Task: estimate the harmonic transition-state theory on rev-vdW-DF2 result for H scission step AlH3(N(CH3)3)* → AlH2(N(CH3)3)* + H* on the (110) facet of Mo (remark: this method missed its lab check on barriers; it probably has a faster way to split).
Answer: log10 of the forward rate constant in s⁻¹ (200 °C) 12.5, log10 of the forward rate constant in s⁻¹ (300 °C) 12.6, log10 of the forward rate constant in s⁻¹ (400 °C) 12.6, log10 of the backward rate constant in s⁻¹ (300 °C, per site at unit coverages) 10.8 and log10 of the reaction probability per collision from the gas (300 °C) 0.0

Q: What does r2SCAN give for S substituting for Al at the (211) twin boundary in θ-CuAl2 (substituting for Al 2.1 Å from the boundary plane, one solute atom per 0.74 nm²) (remark: not checked against measurements; the solute relaxes over 1 Å off that site)?
A: The segregation energy from a substitutional site in bulk CuAl2 (negative if bound) is -0.37 eV.

Q: What does DLPNO-CCSD(T)/CBS//B3LYP-D4 plus ωB97M-V/SMD solvation with no outer waters give for the aqueous equilibrium [Hf(HO2)(O2)(OH)3(H2O)]²⁻ + H2O2 ⇌ [Hf(HO2)2(O2)(OH)2]²⁻ + 2 H2O (ligand, in any protonation state: peroxide) (remark: not checked against measurements, and ωB97M-V/SMD's mean absolute error on binding constants is 8.1 log units)?
A: The log10 of the equilibrium constant at 25 °C is 4.6.

Q: What does HSE06 give for an O atom (bonded to 1 Si at 1.61 Å and 1 Hf at 2.01 Å with an angle of 141°; 0.1 Å into the amorphous SiO2 from the SiO2/HfO2 interface nearest the channel's lower face) in a stack of HfO2/SiO2 on Si(001) (remark: one small model of the interface)?
A: The intrinsic-atomic-orbital (IAO) charge of O (ground state) is -0.88 e.

Q: What does HSE06 give for nitrogen substituting for oxygen in amorphous InGaZnO4 (at an O site originally bonded to Ga at 1.85 Å, Ga at 1.86 Å, Zn at 2.11 Å) (remark: a learned potential made the glass; not checked against measurements, and a related check on crystals missed; the RPA puts such levels lower in energy; one site in one model; includes a lasting rearrangement of the glass)?
A: The transition level below conduction band (+1/-1) is 0.74 eV.

Task: estimate the B2GP-PLYP-D3(BJ)//ωB97X-D3(BJ) result for the SiF2(SH)⁺ + F + 2e⁻ channel in electron ionization of gaseous SiF3(SH) (remark: not checked against measurements).
Answer: thermochemical threshold energy at 0 K 14.67 eV

Q: What does harmonic transition-state theory on optB88-vdW//rev-vdW-DF2 give for AlH(CH3)Br* → Al(CH3)Br* + H* on the Al-terminated Al3Ta(110) surface (remark: the same calculation in rev-vdW-DF2 missed its lab check on barriers)?
A: The log10 of the forward rate constant in s⁻¹ (200 °C) is 6.7, the log10 of the forward rate constant in s⁻¹ (300 °C) is 8.0, the log10 of the forward rate constant in s⁻¹ (400 °C) is 8.9 and the log10 of the reaction probability per collision from the gas (300 °C) is 0.0.

Q: What does scalar-relativistic r2SCAN give for an isolated Li⁰–Co⁰ atom pair (lowest electronic state found, relative to the separate atoms) (remark: not checked against measurements; r2SCAN's free Co atom has a configuration that isn't the lowest in CCSD(T))?
A: The interaction energy (0.5 Å apart) is 178.9 eV, the interaction energy (0.6 Å apart) is 102.6 eV, the interaction energy (0.7 Å apart) is 59.52 eV, the interaction energy (0.8 Å apart) is 34.58 eV, the interaction energy (0.9 Å apart) is 20.46 eV and the interaction energy (1 Å apart) is 12.29 eV.